Computed values

Task: estimate the DFT-PBE result for In₁₂Hg₄Fe₇Pr₂ (Cmmm, #65).
Answer: volume per atom 22 A^3/atom